DFT results

At the BEEF-vdW on rescaled rev-vdW-DF2 geometries level, Al/Ir-terminated IrAl(110) with one Ir atom 0.3 Å below the surface replaced by H (H sits at the side of the vacancy, whose formation is included) (remark: the same calculation in rev-vdW-DF2 missed its lab check on pure metals) shows a substitution energy (H taken from gaseous ½ H2, Ir returned to solid Ir) of 1.10 eV and a seg. energy (ref. like site at depth 4.4 Å, negative favors this site) of -1.11 eV.

According to one-shot HSE06 on r2SCAN+rVV10 orbitals and geometries, a substrate-free ultrathin film of anatase-type TiO2 (parent space group I41/amd, (110) orientation, 13 cation layers) (clean slab) (remark: not checked against measurements) has a surface energy σ (mean of both faces) of 1.23 J m-2.

According to r2SCAN+rVV10, ZrO2:Y (6.25 cat%) in the monoclinic P21/c phase with compensating V_O on 1.56% of sites (lattice-matched to the polar phase's (111) plane under +2% biaxial strain, own minimum-energy orientation, cation disorder from a single Zr30Y2O63 SQS) has a mean Bader net atomic charge on yttrium of 2.24 e, a mean Bader net atomic charge on zirconium of 2.67 e and a mean Bader net atomic charge on oxygen of -1.34 e.

According to transition-state theory on r2SCAN+rVV10, Hf(NO3)4 adsorbed on a full inhibitor layer of aniline (bound by aniline → C6H6N* + ½ H2; 2.0 per nm²), less one molecule per cell, on clean (110) surface of tungsten (cell footprint 1.48 nm², gas pressure set to 10 Pa) (remark: not checked against measurements; the adsorbed precursor is ionized, so this holds only at about one per cell; with estimated vibrations) has a log10(θ) at adsorption-desorption equilibrium for the intact molecule, 250 °C, reactions ignored of -6.4.

At the optB88-vdW//r2SCAN+rVV10 level, the reaction [C2H3O2]* + Mo(NtBu)2(NMe2)2 → NMe2* + [C2H3O2]Mo(NtBu)2(NMe2) (Mo(NtBu)2(NMe2)2 = bis(tert-butylimido)bis(dimethylamido)molybdenum) at a full inhibitor layer of acetic acid (bound by AcOH + NH2* → C2H3O2* + NH3; 4.3 per nm²) on amorphous Si3N4 surface with 4.3 NH2 nm⁻² and 4.3 NH nm⁻² (1.16 nm² supercell) (remark: not checked against measurements; its edge-sharing tetrahedra may be unusually reactive; one patch of a glass that a learned potential made; other bonds change too; the slab has a lower form) shows a reaction energy from the separated reactants to the adsorbed products of 0.12 eV and a ΔE_rxn (separated reactants → separated products) of 1.25 eV.

At the r2SCAN+rVV10 level, wurtzite Al0.67Sc0.33N with B on 4.17% of the cation sites (stress-free, one quasi-random Al30Sc16B2N48 cell, single domain) (remark: this method missed its lab check) shows a piezoelectric strain coefficient d33 of 25.6 pm/V, a piezoelectric strain coefficient d31 of -9.3 pm/V, a piezoelectric strain coefficient d15 of -2.2 pm/V and a film piezoelectric modulus d33,f under substrate clamping, along c of 13.70 pm/V.

According to ωB97M-V//ωB97X-D3(BJ), the gas-phase abstraction Al(CH3)2Cl + Cl → Al(CH2)(CH3)Cl + HCl has a heat of reaction ΔH at 298 K of -17.3 kJ mol⁻¹, a reaction Gibbs free energy (T = 100 °C, p = 1 bar) of -25.6 kJ mol⁻¹, a reaction Gibbs free energy (T = 200 °C, p = 1 bar) of -28.4 kJ mol⁻¹, a reaction Gibbs free energy (T = 300 °C, p = 1 bar) of -31.3 kJ mol⁻¹ and a reaction Gibbs free energy (T = 400 °C, p = 1 bar) of -34.3 kJ mol⁻¹.

At the PBEsol ΔSCF on r2SCAN geometries level, a substitutional Ge dopant neighboring a substitutional N dopant (GeSi–NSi) in diamond cubic silicon [Fd-3m, cubic] (charge -1, atom: N with 3 Si at 1.83 Å, part of the defect) (remark: such values missed their lab check; one k-point can split like atoms by about 0.3 eV) shows a ΔEB(N 1s) relative to N_Si (q = -1) of 0.00 eV.

At the ωB97M-V//ωB97X-D3(BJ) level, the reaction IrOF3(g) + e⁻ → IrOF2⁺(g) + F(g) + 2e⁻ (remark: not checked against measurements) shows a thermochemical threshold Eth(0 K) of 13.37 eV.

According to r2SCAN+rVV10, the reaction O-TaCl4* + Si2H6 → O-TaHCl3* + SiH2(SiH3)Cl (ligand swap with a co-reactant; following O-H* + TaCl5 → O-TaCl4* + HCl; the grafted Ta is bonded to one O and one OH of the surface) on OH-terminated α-cristobalite SiO2(101), 4.9 single SiOH/nm² (1.63 nm² surface cell) (remark: not checked against measurements) has an activation barrier from the adsorbed state of 1.08 eV, a transition-state energy relative to the separated reactants of 0.63 eV, an energy barrier of the reverse surface reaction, from adsorbed products of 0.37 eV and an overall kinetic barrier for reaction and desorption (largest cumulative climb between any state and a later one) of 1.16 eV.

At the RPBE level, a lone Ru adatom on the Al-alloyed Co(0001) surface, with Al in 25% of top-layer sites (remark: the added element's arrangement is assumed) shows a minimum adatom–Co distance at the TS of the lowest-barrier hop of 2.25 Å, a height above the topmost atom of the clean surface at the saddle point of the lowest-barrier hop of 1.53 Å, a Bader charge at the saddle point for the most favorable hop of -0.58 e and an absolute value of the Hirshfeld-projected spin moment on the adatom, easiest-hop TS of 1.70 μB.

According to CCSD(T)//PBE0-D3(BJ), the gas-phase reaction Zr(NHtBu)(NMe2)3 → Zr(NH2)(NMe2)3 + Me2C=CH2 (remark: not checked against measurements) has a HTS − H_reactants at 298 K, single step of 280.5 kJ mol⁻¹.

According to r2SCAN, a Si atom occupying an As lattice site (SiAs) in zinc-blende gallium arsenide [F-43m, cubic] (defect charge of -1) has a Si off-centering distance d_off of 0.00 Å.

According to HSE06 (relaxed in HSE06), vacant O site in amorphous In–Ga–Zn oxide (In:Ga:Zn = 4:2:3) (EF at the CBM, referenced to ½O2) (remark: a learned potential made the glass; not checked against measurements) has a std. dev. of formation energy over sites, q = +2 of 0.74 eV.

According to HSE06 on r2SCAN geometries, an O atom (bonded to 2 In and 2 Zn at 1.90 to 2.21 Å) in a-InGaZnO4 (cooling rate 3 K/ps) (defect-free quenched configuration #7) (remark: such values missed their lab check; a learned potential made the glass) has a ¹⁷O NMR quadrupolar coupling parameter C_Q of -2.87 MHz.

At the B3LYP-D4/C-PCM with 12 explicit outer waters level, [AuCl(OH)]- in aqueous media (linear, spin multiplicity 1) shows an average gold–chlorine bond length of 2.319 Å, a mean Au–O(hydroxo) distance of 2.034 Å, a number of hydrogen bonds donated to outer-sphere water molecules of 1 and a no. of H-bonds accepted from outer H₂O of 4.

According to a mean-field microkinetic model on optB88-vdW//rev-vdW-DF2 (worse than guessing on published processes), thermal ALD of Ir on Ir(111) using Ir(C2H4)2(acac) and CH3CH(CH3)OH (doses: 10 Pa for 2 s then 100 Pa for 10 s, with 5 s purges, acac: acetylacetonate) (remark: this model missed its lab check; the model has no sink for the precursor's carbon, so any that stays limits growth; unlimited, CVD-like growth from an endless supply of gas, with solid C favoured) has a net per-cycle Ir growth at 300 °C of 0.23 atoms/nm² and a net per-cycle Ir growth at 400 °C of 2.8 atoms/nm².

According to transition-state theory with Eckart tunneling on PW6B95-D3(BJ)//ωB97X-D3(BJ), the gas-phase insertion WH2Cp2 + SiCl2 → WH(SiHCl2)Cp2 (remark: the same calculation in ωB97M-V missed its lab check on rates; may be far slower at low pressure) has a log10 rate constant (cm3 molecule-1 s-1, 100 °C, high-P limit) of -17.9, a log10 rate constant (cm3 molecule-1 s-1, 200 °C, high-P limit) of -17.3, a log10 rate constant (cm3 molecule-1 s-1, 300 °C, high-P limit) of -16.9 and a log10 rate constant (cm3 molecule-1 s-1, 400 °C, high-P limit) of -16.6.

At the ωB97M-V//ωB97X-D3(BJ) level, gaseous GeF(dmamp) (name: (1-dimethylamino-2-methyl-2-propoxo)fluorogermanium) shows an energy change of the cation on relaxation from the neutral geometry of -0.67 eV.

According to transition-state theory on RPBE//r2SCAN+rVV10, the reaction Co(C5H5)(CO)* → Co(C5H5)* + CO* (further dissociation; following CoCp(CO)2 → Co(C5H5)(CO)* + CO*; the grafted Co is bonded to three Ru of the surface) on clean ruthenium (0001) surface (1.01 nm² surface cell) (remark: not checked against measurements; a structure isn't fully relaxed; its electronic state is in doubt) has a lg(k/s⁻¹) at 100 °C of 8.5, a lg(k/s⁻¹) at 200 °C of 9.5, a lg(k/s⁻¹) at 300 °C of 10.1 and a lg(k/s⁻¹) at 400 °C of 10.6.

According to rev-vdW-DF2, Co substituting for Mo in free-standing monolayer 2H-MoTe2 (remark: such values missed their lab check) has a double donor level (+2/+1) above Ev of -0.48 eV, a double donor level (+2/+1) below Ec of 1.59 eV, a (+2/+1) transition level referenced to vacuum of -5.56 eV, a donor level (+1/0) above Ev of 0.29 eV, a donor level (+1/0) below Ec of 0.81 eV and a (+1/0) transition level referenced to vacuum of -4.79 eV.

At the r2SCAN on HSE06 geometries level, a vacancy of Zr in monoclinic ZrO2 [P21/c] (charge -1, spin 1/2, about C1 symmetry, nucleus: O with 3 Zr at 2.06 to 2.11 Å, 2.89 Å from the atom with the most spin) (remark: the state is in doubt) shows a ¹⁷O quadrupole coupling constant of 0.79 MHz and a local spin population from Voronoi analysis of 0.016 electrons.

At the PBEsol level, the perovskite modification of LaScO3 ((001)-oriented film under -2% biaxial strain, space group P21/m, pseudocubic setting with a ≤ b) (remark: not checked against measurements) shows a lattice parameter along the a axis of 3.947 Å, a b lattice parameter of 3.947 Å, a c-axis lattice constant of 4.100 Å, a V per formula unit of 63.84 Å³, an average M–X–M angle between connected octahedra of 148.1 ° and a maximum absolute deviation of the lattice angles α, β, γ from 90° of 1.1 °.

At the rev-vdW-DF2 level, the reaction Al(hfac)(CH3)* → Al(hfac)* + CH3* on Rh(111) (hfac: hexafluoroacetylacetonate) (remark: this method missed its lab check) shows an activation energy (Ea) relative to the adsorbed reactant state of 0.69 eV.

At the r2SCAN ΔSCF level, an O atom (bonded to 3 Al at 1.89 to 2.05 Å and 1 Ti at 2.21 Å; 2.3 Å from the defect's centre; 2.1 Å into the amorphous Al2O3 from the electrode's outer plane) at an O vacancy (3.9 Å into the amorphous Al2O3 from the electrode's outer plane) in a stack of amorphous Al2O3 capacitor with TiN(001) electrodes and 5.2 excess O atoms per nm² (remark: atoms' shifts narrowly missed their lab check; one small model of the interface; the stack has a lower, rebuilt form; the oxide's binding energies are probably too high) shows an O 1s BE (vs. EF, calibrated to one measured line) of 530.64 eV.

At the PBEsol level, Y5Pt3 [P6_3/mcm, hexagonal] (r2SCAN-optimized geometry) shows a resistivity–mean free path product for transport along a, constant-λ approximation of 29.4 ×10⁻¹⁶ Ω m², a (ρ₀λ)_c, constant mean free path of 12.9 ×10⁻¹⁶ Ω m² and a ρλ (constant λ, from direction-averaged σ) of 20.6 ×10⁻¹⁶ Ω m².

According to RPBE, ZrNi2Al5 [I4/mmm] has a unit-cell edge length a of 4.053 Å and a c-axis lattice parameter of 14.7011 Å. When it is measured, a = 4.023 Å (tetragonal).

At the r2SCAN+rVV10 level, the reaction Al* + 3 F* + 2 Al(CH3)3(g) → Al vacancy + 3 AlF(CH3)2(g) at a top Al atom (originally bonded to 3 F and 3 O) on fluorinated α-Al2O3(0001), θ(F) = 10.2 nm⁻² (on a reconstructed surface, cell area 1.37 nm²) (remark: this method missed its lab check on which materials etch; the starting site has a lower form; the surface has many rebuilt forms, and lower ones may exist) shows a total reaction energy per atom removed of 4.19 eV.

At the LAK on r2SCAN geometries level, an O atom (neighbours Zn at 2.02 Å (which has 4 O), Zn at 2.11 Å (3 O), In at 2.21 Å (5 O), In at 2.29 Å (5 O); 2.33 Å from the defect) at an O vacancy (charge +1; the missing O was bonded to 1 In and 3 Zn; nearest metals Zn at 1.7 Å, Zn at 2.3 Å, Zn at 2.4 Å, In at 2.6 Å and Zn at 3.3 Å) in amorphous indium zinc oxide with an atomic In:Zn ratio of 1:5 (remark: not checked against measurements; a learned potential made the glass; this form is never the stable one in HSE06) shows an isotropic component of the ¹⁷O hyperfine tensor of -87.0 MHz, a smallest-magnitude ¹⁷O A-tensor principal component of -71.0 MHz, a principal value of A(¹⁷O) with the second-largest magnitude of -72.0 MHz and a ¹⁷O HFC tensor principal value of greatest magnitude of -118 MHz.

At the ωB97X-D3(BJ) level, gaseous SBr⁺ (triplet, cation of: sulfur monobromide) shows a r(S-Br) of 2.015 Å.

At the PBE0-D3(BJ)/SMD//B3LYP-D4 level, the aqueous reaction of H3PO4 with SiF3–NHSiH3 (a molecular model of silicon nitride) to cleave the Si–N linkage (associative alternative to the lowest reaction path identified, at 1 M etchant with 3 more explicit waters) (remark: this method missed its lab check; rough, as a constrained structure stands in for a saddle; ωB97M-V's Si-N barriers are far below those from measured etch rates) shows a ΔG‡ at 25 °C (maximum rise in G from the reactants or any prior minimum) of 42.2 kJ mol⁻¹.

According to PBE0-D3(BJ)/SMD//B3LYP-D4, the aqueous cleavage of the Ge-O bond of Ge(OH)3-OSi(OH)3 (a cluster model of SiGe's oxide) by H2O2 (keeping its O-O bond) (associative pathway, 3 additional explicit waters, etchant concentration 1 mol/L) (remark: this method missed its lab check; the change with temperature is unreliable) has a log10 of the reaction rate per bond in 1/s from the Eyring equation at 80 °C with 1 M etchant of 3.2.